Computed values

## ordered In0.5Al0.5N (space group No. 166), (11-20) in-plane biaxial strain of +0.8%
DFT (LDA) results
calculated min. direct gap: 2.034 eV
measured: In0.5Al0.5N (alloy, wurtzite, P63mc): optical gap = 2.56 eV (film, sputtered on sapphire, degenerate n-type 10^20-10^21 cm-3, Burstein-Moss shifted)

## CdB2GeO6 (space group No. 148)
GW (G0W0 from r²SCAN) results
calculated min. direct gap: 6.332 eV